{"compound": "gaseous Zn(OH)(hfac)", "system": "name: (hexafluoroacetylacetonato)(hydroxo)zinc", "method": "G0W0@ωB97X-D3(BJ)//ωB97X-D3(BJ)", "remark": "not checked against measurements", "vertical ionization energy from occupied level 20 (counted from the HOMO, degenerate levels as one) [eV]": 18.8, "vertical ionization energy from occupied level 21 (counted from the HOMO, degenerate levels as one) [eV]": 19.2, "vertical ionization energy from occupied level 22 (counted from the HOMO, degenerate levels as one) [eV]": 19.4, "vertical ionization energy from occupied level 23 (counted from the HOMO, degenerate levels as one) [eV]": 20.9, "vertical ionization energy from occupied level 24 (counted from the HOMO, degenerate levels as one) [eV]": 21.6, "vertical ionization energy from occupied level 25 (counted from the HOMO, degenerate levels as one) [eV]": 22.6}
{"compound": "gaseous In(acac)", "system": "name: (acetylacetonato)indium", "method": "G0W0@ωB97X-D3(BJ)//ωB97X-D3(BJ)", "remark": "not checked against measurements", "vertical ionization energy from occupied level 20 (counted from the HOMO, degenerate levels as one) [eV]": 31.2}
{"compound": "gaseous ZnEt(NHtBu)", "system": "name: (tert-butylamido)(ethyl)zinc", "method": "G0W0@ωB97X-D3(BJ)//ωB97X-D3(BJ)", "remark": "not checked against measurements", "vertical ionization energy from occupied level 20 (counted from the HOMO, degenerate levels as one) [eV]": 16.6, "vertical ionization energy from occupied level 21 (counted from the HOMO, degenerate levels as one) [eV]": 18.1, "vertical ionization energy from occupied level 22 (counted from the HOMO, degenerate levels as one) [eV]": 19.9, "vertical ionization energy from occupied level 23 (counted from the HOMO, degenerate levels as one) [eV]": 22.2, "vertical ionization energy from occupied level 24 (counted from the HOMO, degenerate levels as one) [eV]": 23.6, "vertical ionization energy from occupied level 25 (counted from the HOMO, degenerate levels as one) [eV]": 26.8}
{"compound": "gaseous BiPh3", "system": "name: triphenylbismuth", "method": "G0W0@ωB97X-D3(BJ)//ωB97X-D3(BJ)", "remark": "not checked against measurements", "vertical ionization energy from occupied level 20 (counted from the HOMO, degenerate levels as one) [eV]": 23.4, "vertical ionization energy from occupied level 21 (counted from the HOMO, degenerate levels as one) [eV]": 26.1}